Computed values

optB88-vdW//rev-vdW-DF2 run on reaction SiH2I2* → SiH2I* + I* on Si-terminated tetragonal MoSi2(112) precovered with 4.0 PF3 per nm², periodic surface cell of 1.24 square nanometres (remark: the same calculation in rev-vdW-DF2 missed its lab check on clean surfaces' barriers; the layer has a lower arrangement that the search missed; the surface itself rearranges; counts from the reactant's rearranged layer; the top may be too high, as its layer is in a higher form than the reactant's; the search may have missed a lower arrangement of the layer; any barrier to entering the layer is left out; only an estimate, as no saddle converged) finished: ETS relative to the gas-phase reactant = -0.27 eV
HSE06 run on monoclinic HfO2 in No. 14, C(O)-Sn(Hf) pair, O site with 3 Hf ligands, mean bond length 2.08 Å, net spin moment 0 μB when the charge is +2 and 1 μB when it is +1, metastable geometry at charge +1 (remark: it has rearranged away from the named sites; one charge is never the lowest (negative U); the host also self-traps holes; such values missed their lab check) finished: emission bandwidth at 0 K for hole capture by a center of charge +1 = 0.48 eV
PBEsol on r2SCAN geometries run on Mo(110)-(2×1)-O, 0.5 ML O in threefold hollow sites, recoil ejection of Mo from the surface, outward normal kick, Mo site with 10 Mo-Mo and 2 Mo-O bonds to the surface, 1.12 Å down from the uppermost atom, 1.12 nm² surface cell at 0 K (remark: the same calculation in r2SCAN missed its lab check on differences between elements' cohesive energies) finished: unrelaxed removal energy of neutral Mo (all atoms fixed) = 10.65 eV
r2SCAN+rVV10 run on alpha-cristobalite SiO2 (101) surface carrying 4.9 × 10¹⁴ single silanols/cm², band of the rock of CH3 bonded to C (the highest in wavenumber of 5 such; 3 modes per cell) at the reacting site after the step O-H* + Hf(OiPr)4 → O-Hf(OiPr)3* + iPrOH, slab model with a cell area of 1.6 nm² (remark: the product may have lower forms) finished: relative contribution of the named vibration to the band = 70 %